First-principles data

Task: estimate the r2SCAN+rVV10 result for the etch step (*Ge)(*GeF)GeF2 + F(g) → (*GeF)GeF3 + *Ge• (F• breaking the Ge-Ge back bond; once the site has reacted with 1 F2) on Ge(110) with one F bonded to every outermost Ge atom (1.36 nm² surface cell).
Answer: zero-point correction to the reaction energy (from the separated reactants to the product) 0.06 eV